Calculated properties

Ga1 N1, Si-vacancy pair (Si_Ga–V_Ga), charge +1, spin 3/2, about C1 symmetry, nucleus: Ga with 4 N at 1.92 to 1.98 Å, 5.16 Å from the atom with the most spin by DD-PBE0 on HSE06 geometries (remark: a state with opposed spins is lower; the ground state is unsure) => ⁶⁹Ga quadrupole coupling constant -11.3 MHz, net unpaired spin inside the atomic Voronoi polyhedron -0.005 electrons